DFT results

formula	space group	method	result	experiment
CaLu2Te4	R-3m	PBE	mass density 6.15 g/cm3; energy relative to the most stable decomposition products 44 meV per atom; E_coh per atom 4.21 eV/atom	CaLu2Te4 (rhombohedral): density = 6.42 g/cm³
TlAuF2	#140	r²SCAN	mass density 9.44 g/cm3; E_coh per atom 3.08 eV/atom	-
La4O4SeS	C2/c	PBE	mass density 5.93 g/cm3; E_coh per atom 6.63 eV/atom	-
Cr2S3	Fddd	r²SCAN	mass density 3.75 g/cm3; energy relative to the most stable decomposition products 28 meV per atom; E_coh per atom 4.18 eV/atom	Cr2S3 (phase not stated): density = 3.77 g/cm³ (292 K), cohesive energy = 4.05 eV per atom (heats of formation)
AgF2	#15	r²SCAN	mass density 5.24 g/cm3; energy relative to the most stable decomposition products 54 meV per atom; E_coh per atom 2.82 eV/atom	AgF2 (orthorhombic, Pbca): density = 5.942 g/cm³
BaWO4	Cmcm	r²SCAN	mass density 5.54 g/cm3; energy relative to the most stable decomposition products 57 meV per atom; E_coh per atom 6.38 eV/atom	BaWO4 (tetragonal, I41/a): density = 6.35 g/cm³
Y6FeTe2	#189	PBE	mass density 5.80 g/cm3; energy relative to the most stable decomposition products 10 meV per atom; E_coh per atom 4.51 eV/atom; D(EF) 1.05 per eV per atom	-
RbCu2O2F	I41md	r²SCAN	mass density 4.90 g/cm3; energy relative to the most stable decomposition products 174 meV per atom; E_coh per atom 3.81 eV/atom	-